{"formula": "LaAg5", "sg": "P6/mmm", "xc": "PBEsol", "density of states within about 0.2 eV of the Fermi level [states/eV per atom]": 0.617, "shear modulus (Hill average) [GPa]": 31.23, "Young's modulus (Hill average) [GPa]": 84.26, "elastic constant C11 [GPa]": 135.6, "elastic constant C12 [GPa]": 69.37, "elastic constant C13 [GPa]": 69.36}
{"formula": "LuSi2TaO8", "sg": "No. 82", "case": "on the lattice of LaSi2TaO8", "xc": "r2SCAN", "computed smallest direct gap [eV]": 3.873}
{"formula": "HfV3C2N2", "sg": "No. 47", "xc": "PBEsol", "lowest optical phonon at the zone centre (negative if imaginary) [cm⁻¹]": 110.8}
{"formula": "Sr2Sc", "sg": "No. 166", "xc": "PET-MAD-S 1.6 (machine-learned potential)", "shear modulus (Hill average) [GPa]": 6.82, "Young's modulus (Hill average) [GPa]": 18.00, "elastic constant C11 [GPa]": 26.24, "elastic constant C12 [GPa]": 17.71, "elastic constant C13 [GPa]": 3.84, "elastic constant C33 [GPa]": 47.30}